Computed values

amorphous SiO₂ with 4.1 OH/nm², band of the wag of CH2 bonded to C and Si (mixed with the rock of CH3 bonded to C; one mode per cell) at the reacting site after the step O-H* + Si(nPr)(OMe)3 → O-Si(nPr)(OMe)2* + MeOH, 1.5 nm² cell by r2SCAN+rVV10 (remark: such values missed their lab check in r2SCAN+rVV10; one small patch, and a learned potential made the glass; the product may have lower forms) -> harm. freq. 1231 1/cm
Si(001)-2×1 with all other surface sites capped by H, band of the Ge-H stretch of GeH2 bonded to two Si (the higher in wavenumber of 2 such; one mode per cell) at the reacting site before the step Cl* + H* → HCl(g) (with one atom from each of two neighbouring top atoms that aren't dimerised (GeH-Cl and GeH-H); each site atom also has an outer H), 2.4 nm² cell by rev-vdW-DF2 -> harm. freq. 2072 1/cm